DFT results

monoclinic Na<sub>2</sub>H<sub>2</sub>S (C2/c) was studied in PET-MAD-S 1.6 (machine-learned potential), where its incompressibility equals 29 GPa.